compound & symmetry & system & functional & remark & γ$_{surf}$ [J/m2] \\
\hline
Pb7S5Se2 & P-1 & (110) surface, 8.2 Å film & hybrid DFT (HSE06) & - & 0.31 \\
HfTi$_{4}$C$_{5}$(100) & C2/m, #12 & thickness t = 8.9 Å & hybrid DFT (HSE06) & doubtful: it includes the strain energy of another functional's geometry & 4.27 \\
Nb$_{5}$V(100) & C2/m, #12 & thickness t = 4.8 Å & PET-MAD-S 1.6 (machine-learned potential) & - & 2.41 \\
Sr2PdIn2Sn4 & I4/mmm & (101) surface, 11.4 Å film & hybrid DFT (HSE06) & doubtful: it includes the strain energy of another functional's geometry & 0.52 \\
HfAuIn & P-6m2 & (11-20) surface, 11.7 Å film & optB86b-vdW & doubtful: it includes the strain energy of another functional's geometry & 1.43 \\
Y3Rh2In & P4/mmm & (110) surface, 9.5 Å film & rev-vdW-DF2 & doubtful: it includes the strain energy of another functional's geometry & 1.24 \\
TaNb2Si6 & C222 & (001) surface, 13.1 Å film & PET-OMat-S (machine-learned potential) & - & 1.84 \\
Pd$_{5}$Zn(10$\bar{1}$0) & P$\bar{6}$2m, #189 & thickness t = 4.1 Å & PET-MAD-S 1.6 (machine-learned potential) & - & 1.80 \\
ScNbPt$_{2}$Sn$_{2}$(100) & Pmn2$_{1}$, #31 & thickness t = 4.4 Å & DFT (PBEsol) & - & 1.69 \\
Ta$_{3}$MoSi$_{2}$(110) & Fmm2, #42 & thickness t = 8.7 Å & DFT (r2SCAN) & - & 2.58 \\
Ti$_{6}$PtGe$_{2}$(10$\bar{1}$0) & P$\bar{6}$2m, #189 & thickness t = 18.6 Å & DFT (PBEsol) & - & 2.32 \\
Ti$_{3}$Au$_{4}$(100) & I4/mmm, #139 & thickness t = 6.7 Å & DFT (r2SCAN) & doubtful & 1.87 \\
Ag$_{2}$Cu$_{5}$(100) & I4/mmm, #139 & thickness t = 5.5 Å & hybrid DFT (HSE06) & doubtful: it includes the strain energy of another functional's geometry & 1.20 \\
Ni8Sb & I4/mmm & (001) surface, 5.4 Å film & DFT (r2SCAN) & - & 2.03 \\
BaInP(100) & Pnma, #62 & thickness t = 15.2 Å & hybrid DFT (HSE06) & doubtful: it includes the strain energy of another functional's geometry & 0.80 \\
AuAg$_{8}$(100) & I4/mmm, #139 & thickness t = 17.2 Å & r²SCAN+SOC & doubtful: it includes the strain energy of another functional's geometry & 1.10 \\
ZrMoGe & Pnma & (100) surface, 7.0 Å film & PET-OMat-S (machine-learned potential) & - & 2.39 \\
CrZrTaC$_{3}$(010) & Imm2, #44 & thickness t = 4.5 Å & DFT (PBEsol) & - & 1.60 \\
MgYRh4Sb2 & R-3m & (11-20) surface, 4.4 Å film & MACE-MPA-0 (machine-learned potential) & - & 0.97 \\
Ti$_{2}$Te$_{3}$(010) & C2/m, #12 & thickness t = 3.7 Å & TM & doubtful: it includes the strain energy of another functional's geometry & 0.63 \\
Ru$_{2}$Co$_{3}$(001) & Immm, #71 & thickness t = 12.6 Å & HISS & doubtful: it includes the strain energy of another functional's geometry & 2.00 \\
scandium monogermanide(001) & I4$_{1}$/amd, #141 & thickness t = 10.0 Å & DFT (r2SCAN) & - & 1.07 \\
Pd$_{2}$B(001) & Pnnm, #58 & thickness t = 7.8 Å & DFT (LDA) & doubtful: it includes the strain energy of another functional's geometry & 2.33 \\
Ag$_{8}$Sn$_{3}$(100) & C2/m, #12 & thickness t = 13.6 Å & DFT (r2SCAN) & - & 0.81 \\